ZrTi2HfN4 [P4mm, #99] by DFT-r2SCAN -> DOS near E_F (about ±0.2 eV) 0.384 states/eV per atom, arithmetic mean of the Voigt and Reuss shear moduli 167.2 GPa, Hill Young's modulus E_H 414.3 GPa, elastic tensor component C11 498.8 GPa, elastic tensor component C12 202.7 GPa, elastic tensor component C13 115.8 GPa
Mg2TeSe [Cm, #8] by DFT-PBEsol -> average distance d_avg from Te to the 4 nearest atoms 2.760 angstrom, average distance d_avg from Se to the 4 nearest atoms 2.603 angstrom
B2AsSb [R3m, #160], at 4 GPa by PET-OMat-S (machine-learned potential) -> cell volume per atom 16 Å3/atom
elpasolite Cs2NaYBr6 by DFT-PBEsol -> arithmetic mean of the Voigt and Reuss shear moduli 9.25 GPa, Hill Young's modulus E_H 23.60 GPa, elastic tensor component C11 36.75 GPa, elastic tensor component C12 8.01 GPa, elastic tensor component C44 6.83 GPa